Crystal & Symmetry & Method & High-frequency dielectric constant ε$_{∞}$ (r2SCAN) \\
\hline
ScIn3S6 & R3 & r2SCAN & 7.72 \\